Simulation summary

* Cs3Rb2CuBiSb (R3m): WC (remark: doubtful: it includes the strain energy of another functional's geometry) mixing energy relative to Cs3Rb2CuSb2 and Cs3Rb2CuBi2 in the R-3m structure 0.019 meV per atom